Calculations on a substitutionally disordered alloy of FeTi₀.₂₆₇Si₀.₇₃₃ (Pm3̄m, no. 221) with r2SCAN meta-GGA yield a ΔH_f of -0.37 eV per atom.
With r2SCAN meta-GGA, we obtain for a substitutionally disordered alloy of Cu₂ZrIn₀.₇₅Al₀.₂₅ (Fm3̄m, no. 225) a ΔH_f of -0.31 eV per atom.